crystal; symmetry; experimental value; method; remark; calculated bandgap [eV]
CoSbS; Pbca; band gap = 0.69 eV (thermal gap from high-temperature resistivity, Arrhenius fit of resistivity); HSE06; -; 1.31
Sn2SiSe4; #11; -; HSE06; -; 1.33
BaZrPd2Sb2; #164; -; HSE06; -; 0.00
ordered Cs0.4Na0.6H; #12; -; HSE06; -; 4.16
Ta4ZnSi; P4/mcc; -; r²SCAN; -; 0.00
SrAg2InGe; #44; -; r²SCAN; -; 0.00
Mg2SnCl6; #162; -; HSE06; -; 4.43
FrKTe4; #123; -; HSE06; -; 0.00
C13H9IN2O6; #2; -; HSE06; -; 3.08
CsLiTlBr3; P21/m; -; r2SCAN+rVV10; -; 3.90
LiBaHg2F8; #2; -; HSE06; -; 0.00
Ca3SbP; #63; -; HSE06; -; 1.08
AcMo3(BO3)4; #155; -; HSE06; -; 4.02
PdReCl6; #12; -; HSE06; -; 1.71
Ag2FeGaO4; P-3m1; -; HSE06; -; 2.22
CuMn2CrO6; P1; -; HSE06; -; 1.21
PbO2 (lead dioxide); #12; PbO2 (β, P42/mnm): optical gap = 1.7 eV; r²SCAN; -; 0.07
Cr(OH)F; #19; -; HSE06; -; 3.71
Sr3TcO6; #14; -; HSE06; -; 0.98
KSm(SO4)2; #2; -; r²SCAN; 4f levels left out; 6.24
HgVSbCl6; #149; -; HSE06; -; 1.43
Ba4LaPt3O12; #12; -; HSE06; -; 0.00
Tl4Y3UTe8; #166; -; r2SCAN+rVV10; -; 0.62
Fe4(P4O13)(PO4)(P2O7); #2; -; HSE06; -; 0.42
HgInBF4; #12; -; HSE06; -; 1.00
Sr2YGeS5; #36; -; HSE06; -; 0.00
RbLiP2O6; #43; -; HSE06; -; 7.19
alpha-manganese sulfate; -; -; HSE06; -; 5.97
Sr3Cu2Fe2O5S2; #139; -; HSE06; -; 2.32
Na2Ta2SeS3; P3m1; -; HSE06; -; 0.99
Ca6Te5Se; #12; -; HSE06; -; 2.33
NiRu3P4; Pm; -; r²SCAN; -; 0.00